PET-OMat-S (machine-learned potential) run on Ge2BiSbS5 (No. 8) finished: enthalpy of formation = -0.2 eV/atom
r²SCAN run on RuCoCu2 (P3m1) (remark: doubtful: it includes the strain energy of another functional's geometry) finished: enthalpy of formation = 0.2 eV/atom
PBE+D4 run on Al2B4N3P3 (No. 8) (remark: doubtful: it includes the strain energy of another functional's geometry) finished: enthalpy of formation = -0.6 eV/atom
PBE run on InGa2AlSb2As2 (Cm) finished: enthalpy of formation = -0.2 eV/atom